DFT results

trigonal Mg<sub>4</sub>Bi (P-3m1, No. 164) by PET-OMat-S (machine-learned potential) -> G<sub>Hill</sub> 16.44 GPa, VRH Young's modulus 43.38 GPa, elastic stiffness constant C<sub>11</sub> 70.74 GPa, elastic stiffness constant C<sub>12</sub> 47.44 GPa, elastic stiffness constant C<sub>13</sub> 10.17 GPa, elastic stiffness constant C<sub>33</sub> 85.35 GPa